{"formula": "hexagonal Hf3Rh2Ga3", "sg": "P-62m", "xc": "r2SCAN", "average volume per atom [Å3/atom]": 17.6}
{"formula": "monoclinic Mg2GaGe", "sg": "P21/m", "xc": "r2SCAN", "product of resistivity and electron mean free path along the least favourable axis [×10⁻¹⁶ Ω m²]": 30.2}